First-principles data

- 21R-SiC (R3m), -0.75% [0001] uniaxial strain: GGA-PBE effective mass of electrons 0.45 mₑ; vs measured: unstrained SiC (α, P63mc): electron mass = 0.6 m_e (averaged effective mass)
- GaB3N3P (P3m1), fixed AlB3N3P cell: r2SCAN+D3(BJ) effective mass of electrons 0.42 mₑ
- HfGe2Si3N8 (C2), -2% biaxial strain parallel to (001): rSCAN effective mass of electrons 0.47 mₑ
- InGaZnO4 (R3m), +1.6% biaxial strain in the (0001) plane: r2SCAN+rVV10 effective mass of electrons 0.22 mₑ; vs measured: unstrained InGaZnO4 (amorphous): electron mass = 0.34 m_e
- ScAlO3 perovskite (Pnma), +3% [001] uniaxial strain: GGA-PBEsol (remark: doubtful: the differences between the cells may be largely numerical noise or rounding) effective mass of electrons 2.53 mₑ
- Li4SrS2Br2 (P4/mmm): PW91 effective mass of electrons 0.66 mₑ
- zinc-blende GaN (F-43m): PBEsol+D3(BJ) effective mass of electrons 0.15 mₑ; vs measured: electron mass = 0.15 m_e (zincblende)
- WSeTe (P-6m2), -1.5% biaxial strain parallel to (0001): r2SCAN+D3(BJ) effective mass of electrons 0.46 mₑ
- BaCdAsF (P4/nmm): r²SCAN effective mass of electrons 0.26 mₑ
- SnGeC2 (Cm), (001) biaxial strain, ε_∥ = +1%, ε_⊥ = 0: optB88-vdW effective mass of electrons 0.18 mₑ
- HfZr3O8 (Pmm2): GLLB-SC effective mass of electrons 1.07 mₑ
- Sr2ZrTiO6 (Pmm2): r²SCAN effective mass of electrons 1.93 mₑ
- CdZn3O4 (Cm), P1 order with 46% unlike pairs: GGA-PBEsol (remark: doubtful: the gap is so narrow that the bands may be inverted) effective mass of electrons 0.07 mₑ
- Tl2TeI6 (Fm-3m): r²SCAN effective mass of electrons 0.27 mₑ
- Ba2SrTi3O9 (Cmmm), -1.5% [001] uniaxial strain: GGA-PBE effective mass of electrons 0.60 mₑ
- Li4GeCO6 (C2), at 12 GPa: GGA-PBEsol effective mass of electrons 1.47 mₑ
- Ga4Al2P3As3 (P3m1), ε = +1% along [11-20], all other strain components zero: LDA effective mass of electrons 0.10 mₑ
- fluorite CdF2, at 8 gigapascals: rSCAN effective mass of electrons 0.40 mₑ; vs measured: CdF2 (Fm-3m) at ambient pressure: electron mass = 0.4 m_e
- GaB3N2P2 (P3m1): LDA effective mass of electrons 0.40 mₑ
- MgCdZnSe3 (P3m1): GGA-PBEsol effective mass of electrons 0.11 mₑ
- tetragonal K2SnCl6, +3% [001] uniaxial strain: LDA effective mass of electrons 0.57 mₑ
- KLiHfN2 (P-4m2): GGA-PBE effective mass of electrons 0.54 mₑ
- TaNb2VO10 (P-4), -1.2% biaxial strain in the (001) plane: GGA-PBEsol (remark: doubtful) effective mass of electrons 1.13 mₑ
- HfSnS4 (P-3m1): rev-vdW-DF2 effective mass of electrons 0.45 mₑ